Computed values

HSE06 hybrid DFT predicts that non-crystalline Al0.56Y0.34Si0.1O1.55 (remark: a learned potential made the glass) has a calculated electronic gap counting tail states of 5.258 eV.